Computed values

formula  symmetry  method  near-Fermi-level density of states (DOS, window half-width ≈ 0.2 eV) [states/eV per atom]  spin polarization P close to the Fermi level [%]  polycrystalline shear modulus in the Voigt-Reuss-Hill approximation [GPa]  modulus of elasticity (Hill average) [GPa]  largest single-site spin moment (m_max) [μ_B]  isotropic Poisson ratio (VRH)
Co2Cu3Pt2  C2/m, monoclinic  GGA-PBEsol  0.994  -60.35  76.14  203.5  1.690  0.336